First-principles data

TbZrB4 (space group P6/mmm) / r²SCAN+rVV10 (remark: 4f moments left out) / magnetization M: 0.00 Bohr magnetons per atom
orthorhombic Ta3O7I (space group #63) / r2SCAN / magnetization M: 0.00 Bohr magnetons per atom
tetragonal triiron aluminide (Fe3Al) (space group #123) / r2SCAN / magnetization M: 1.86 Bohr magnetons per atom; vs observed: Fe3Al (Fm-3m): saturation moment per atom = 1.3 μB
Mg29Ga2Te32 (space group P-42m) / r²SCAN+rVV10 / magnetization M: 0.00 Bohr magnetons per atom
trigonal Cs2Rb4CaV2O8Te (space group #164) / r2SCAN / magnetization M: 0.00 Bohr magnetons per atom
monoclinic LiCdGaS3 (space group #9) / r²SCAN+rVV10 / magnetization M: 0.00 Bohr magnetons per atom
hexagonal RbSc7Ta2B16O2 (space group #187) / r²SCAN+rVV10 / magnetization M: 0.00 Bohr magnetons per atom
NbMnSi (space group Pnma) / r2SCAN / magnetization M: 0.71 Bohr magnetons per atom
monoclinic Sc7VO12 (space group #15) / HSE06 (remark: the magnetic order is undecided) / magnetization M: 0.00 Bohr magnetons per atom
RbZnHTe (space group P21/m) / r2SCAN / magnetization M: 0.00 Bohr magnetons per atom
hexagonal boron arsenide (BAs) (space group #186) / r²SCAN+rVV10 / magnetization M: 0.00 Bohr magnetons per atom
orthorhombic ThSiC2 (space group #64) / r2SCAN / magnetization M: 0.00 Bohr magnetons per atom
monoclinic cobalt diboride (CoB2) (space group #11) / r2SCAN / magnetization M: 0.00 Bohr magnetons per atom
orthorhombic Ag9Au17Sb (space group #44) / r2SCAN / magnetization M: 0.00 Bohr magnetons per atom
monoclinic UZr3C4 (space group #13) / r2SCAN / magnetization M: 0.00 Bohr magnetons per atom
orthorhombic KHf4Nb2N9 (space group #63) / r2SCAN / magnetization M: 0.00 Bohr magnetons per atom
orthorhombic Sr2PtO4 (space group #61) / r2SCAN / magnetization M: 0.00 Bohr magnetons per atom
trigonal In2GaAlTe4 (space group #156) / r²SCAN+rVV10 / magnetization M: 0.00 Bohr magnetons per atom
orthorhombic SrEr2Te4 (space group #62) / r²SCAN+rVV10 (remark: 4f moments left out) / magnetization M: 0.00 Bohr magnetons per atom
BaCaGeO4 (space group Pnma) / r²SCAN+rVV10 / magnetization M: 0.00 Bohr magnetons per atom
hexagonal Ni2HfGa (space group #194) / revTPSS / magnetization M: 0.00 Bohr magnetons per atom
trigonal LiSb4Te4 (space group #164) / r²SCAN+D4 / magnetization M: 0.00 Bohr magnetons per atom
rhombohedral Ba3GeO4 (space group #160) / r2SCAN / magnetization M: 0.00 Bohr magnetons per atom
orthorhombic LiBi3O8 (space group #71) / r²SCAN+rVV10 / magnetization M: 0.00 Bohr magnetons per atom